Simulation summary

crystal & symmetry & theory & Nv at 300 K [per cm³] & splitting between the top valence band and the next same-spin band [eV] & ΔE to VB top of opposite spin [eV] \\
\hline
RbK2CrF8 & P2/m & r2SCAN+U & 1.8e+21 & 0.00 & 1.28 \\
Ba₂ZnFe₂F₁₄ & #7 & r2SCAN+U & 7.5e+20 & 0.00 & 0.55 \\